Simulation summary

Q: What does PW91 give for Al1 Ga2 In2 N6 Sc1 in Cm (remark: doubtful: it includes the strain energy of another functional's geometry)?
A: The ScIn2Ga3N6–ScIn2Al3N6 mixing energy (Cm endmembers as reference) is -0.441 meV per atom.

Q: What does PW91 give for Al2 Ga1 In2 N6 Sc1 in Cm (remark: doubtful: it includes the strain energy of another functional's geometry)?
A: The ScIn2Ga3N6–ScIn2Al3N6 mixing energy (Cm endmembers as reference) is -5.397 meV per atom.